## O₆ReW in P4/mmm, Cl_O defect (next to 2 W), 16.7% Cl-doped
GGA-PBEsol results
DOS near EF (about ±0.4 eV): 0.407 states/eV per atom

## Pt₂SnTe₆ in P3̄m1, v_Sn⁰ defect, 36-atom host supercell
GGA-PBE results
remark: doubtful: the average over energy may be far from the value at the Fermi level itself, and can even change the other way
DOS near EF (about ±0.4 eV): 0.453 states/eV per atom

## Chevrel-phase InMo₆Se₈ in R3̄, Br_Se defect (3-fold site), 1 out of 16
WC results
DOS near EF (about ±0.4 eV): 0.492 states/eV per atom

## NiZnSb in F-43m
GGA-PBEsol results
DOS near EF (about ±0.4 eV): 0.365 states/eV per atom

## Co₂Cu₃ in R3̄m, Ni_Co defect, 25% Ni-doped
GGA-PBE results
DOS near EF (about ±0.4 eV): 0.860 states/eV per atom
spin polarization near the Fermi level: -51.45 %
largest local spin magnetic moment μ_spin: 1.643 μ_B

## NbW2MoSe8 in Pmm2, Sb substituting for Se (next to 2 Nb and 1 W), 12.5% Sb
r2SCAN+D3(BJ) results
remark: doubtful: the average over energy may be far from the value at the Fermi level itself, and can even change the other way
DOS near EF (about ±0.4 eV): 0.242 states/eV per atom

## GeIrNi in P4/nmm
r2SCAN+rVV10 results
remark: doubtful: the average over energy may be far from the value at the Fermi level itself, and can even change the other way
DOS near EF (about ±0.4 eV): 0.789 states/eV per atom

## Hf2Si2PI in P4mm
GGA-PBE results
DOS near EF (about ±0.4 eV): 0.284 states/eV per atom

## AcH2 in Fm-3m, N substituting for H, 1 in 32
GGA-PBEsol results
DOS near EF (about ±0.4 eV): 0.294 states/eV per atom

## O₈Ti₃W in Cmmm
PBE+U results
remark: doubtful
DOS near EF (about ±0.4 eV): 0.340 states/eV per atom
spin polarization near the Fermi level: 51.60 %

## CuO₂Sn in P4mm, In_Cu defect, 1 out of 8
rVV10 results
DOS near EF (about ±0.4 eV): 0.272 states/eV per atom

## α-ThSi2-type LaSi₂
GGA-PBE results
DOS near EF (about ±0.4 eV): 0.497 states/eV per atom

## S₄Se₄TaW₃ in P3m1, Sb_W defect (site 1 of 3), 1 out of 9
GGA-PBE results
DOS near EF (about ±0.4 eV): 0.270 states/eV per atom

## GeMgN₄Pb₂ in I4̄, In_Ge defect, 1 out of 4
PBE+D3 results
remark: doubtful: the cell isn't fully relaxed
DOS near EF (about ±0.4 eV): 0.240 states/eV per atom

## CW₂ in Pbcn
WC results
DOS near EF (about ±0.4 eV): 0.471 states/eV per atom

## CoRuSi4 in Pmmn
GGA-PBE results
DOS near EF (about ±0.4 eV): 0.298 states/eV per atom

## HfN₅Ti₄ in R3̄m, C_N defect (site 3 of 3), 20% C-doped
r²SCAN results
DOS near EF (about ±0.4 eV): 0.368 states/eV per atom

## SbSeTh in P4/nmm
DFT-LDA results
DOS near EF (about ±0.4 eV): 0.590 states/eV per atom

## TaMoS3Te in P3m1, Br substituting for S (site 3 of 3), 1 in 12
RPBE results
DOS near EF (about ±0.4 eV): 0.268 states/eV per atom

## C₂NbTa in P3̄m1, v_Ta⁰ defect, 32-atom host supercell
PW91 results
DOS near EF (about ±0.4 eV): 0.321 states/eV per atom

## AlMg in P2/m, Li_Mg defect (13-fold site), 16.7% Li-doped
r²SCAN results
DOS near EF (about ±0.4 eV): 0.379 states/eV per atom

## Nb₂W in P3̄m1, Mn_W defect, biaxially strained by +1% in the (0001) plane ({111} in cubic notation), substituted fraction 1/9
GGA-PBE results
DOS near EF (about ±0.4 eV): 0.873 states/eV per atom

## Al₇CuLa₂ in P4mm, Ba_La defect (next to 16 Al), 25% Ba-doped
WC results
DOS near EF (about ±0.4 eV): 0.331 states/eV per atom

## orthorhombic Te₂W, As_Te defect (site 3 of 4), 1 out of 16
PBE+D3(BJ) results
DOS near EF (about ±0.4 eV): 0.295 states/eV per atom